MACE-MPA-0 (machine-learned potential) predicts that GePd2Si in P2_1/m has an average volume per atom of 16 Å³ per atom. DFT (LDA) gives CdZnSn2O6 in R3 an average volume per atom of 12 Å³ per atom. MACE-MPA-0 (machine-learned potential) predicts that AlBi2MnO6 in I4/m has an average volume per atom of 12 Å³ per atom. PBE+D3(BJ) predicts that ReSe4Ta in P-6m2 (pressure: 0.5 GPa) has an average volume per atom of 20 Å³ per atom.